rhombohedral Ga4Al3Sb7 (R3m) by GGA-PBEsol => formation energy -0.11 eV atom⁻¹